DFT results

Calculations on Ag2AuTeSe3Br [Cm] with HSE06 yield a calculated band gap Eg of 1.24 eV. Calculations on H5NBr2 [Imm2] with HSE06+D3 yield a cell volume per atom of 16.2 Å³ per atom. With HSE06, we obtain for KNaCu2Se2 [P-3m1] a softest optical mode frequency at q = 0 (negative if unstable) of 49.72 cm⁻¹. With HSE06, we obtain for ordered Cd0.25Hg0.25Zn0.5Se [R3m] a cell volume per atom of 26.1 Å³ per atom.